Simulation summary

Q: What does r2SCAN+rVV10 give for C3H3N3O2 in P21/c?
A: The average electron effective mass is 3.30 m_0.

Task: estimate the r2SCAN+rVV10 result for triclinic C16H14N2S3 in No. 2.
Answer: average electron effective mass 6.40 m_0

Task: estimate the r2SCAN result for orthorhombic GdOS in No. 64.
Answer: average electron effective mass 0.65 m_0

Task: estimate the r2SCAN result for monoclinic Na3Er(PO4)2 in No. 12.
Answer: average electron effective mass 0.50 m_0

Q: What does r2SCAN+U give for monoclinic Fe2SnCl6 in No. 12?
A: The average electron effective mass is 11.00 m_0.

Q: What does r2SCAN+rVV10 give for cubic Cs2HgSnCl6 in No. 225?
A: The average electron effective mass is 0.24 m_0.

Q: What does r2SCAN give for BaY3F11 in P-1?
A: The average electron effective mass is 7.20 m_0.

Task: estimate the r2SCAN result for K2Cu2HfSe4 in C2/m.
Answer: average electron effective mass 0.49 m_0

Q: What does r2SCAN give for Ag2Zr3OF12 in R-3m?
A: The average electron effective mass is 0.93 m_0.

Q: What does r2SCAN give for tetragonal BaNd2In2O7 in No. 136?
A: The average electron effective mass is 0.38 m_0.

Task: estimate the r2SCAN result for monoclinic InCr3S5 in No. 12.
Answer: average electron effective mass 2.80 m_0

Task: estimate the r2SCAN+rVV10 result for PdTeBr2 in P-1.
Answer: average electron effective mass 0.61 m_0

Task: estimate the r2SCAN result for zinc-blende manganese selenide.
Answer: average electron effective mass 1.30 m_0

Task: estimate the r2SCAN result for LiCm2HO3 in Immm.
Answer: average electron effective mass 0.61 m_0

Q: What does r2SCAN give for monoclinic LiCa2SiN3 in No. 14?
A: The average electron effective mass is 1.90 m_0.

Task: estimate the r2SCAN+U result for cubic YUF6 in No. 225.
Answer: average electron effective mass 0.65 m_0

Q: What does r2SCAN give for BaTiV2O8 in C2/m?
A: The average electron effective mass is 1.30 m_0.

Task: estimate the r2SCAN result for trigonal Rb2Sc4O7 in No. 162.
Answer: average electron effective mass 1.50 m_0

Q: What does r2SCAN give for Th2N2Te in I4/mmm?
A: The average electron effective mass is 0.80 m_0.

Q: What does r2SCAN give for trigonal BaMnP2S8 in No. 147?
A: The average electron effective mass is 2.20 m_0.

Q: What does r2SCAN give for carbon nitride imide (C2HN3)?
A: The average electron effective mass is 0.60 m_0.

Task: estimate the r2SCAN result for orthorhombic RbSr2RuO5 in No. 71.
Answer: average electron effective mass 3.60 m_0

Task: estimate the r2SCAN+rVV10 result for orthorhombic ordered Cs0.75K0.25Br in No. 65.
Answer: average electron effective mass 0.39 m_0

Task: estimate the r2SCAN+rVV10 result for trigonal WMo3Se2S6 in No. 156.
Answer: average electron effective mass 0.68 m_0

Task: estimate the r2SCAN result for tetragonal BiInSnO6 in No. 102.
Answer: average electron effective mass 0.17 m_0

Task: estimate the r2SCAN result for monoclinic Rb2Hg2TeO6 in No. 12.
Answer: average electron effective mass 0.39 m_0

Task: estimate the r2SCAN+rVV10 result for rhombohedral Cs4Pm3TbSe8 in No. 166.
Answer: average electron effective mass 0.50 m_0

Q: What does r2SCAN give for monoclinic K3Mg2AsO6 in No. 12?
A: The average electron effective mass is 0.47 m_0.

Q: What does r2SCAN+U give for tetragonal Na2U2O5F2 in No. 139?
A: The average electron effective mass is 9.10 m_0.

Q: What does r2SCAN give for tetragonal SrCdTc2O8 in No. 82?
A: The average electron effective mass is 1.30 m_0.

Q: What does r2SCAN+rVV10 give for monoclinic RbInP2S7 in No. 5?
A: The average electron effective mass is 1.90 m_0.

Task: estimate the r2SCAN+rVV10 result for monoclinic C14H12CoN4O5 in No. 12.
Answer: average electron effective mass 7.20 m_0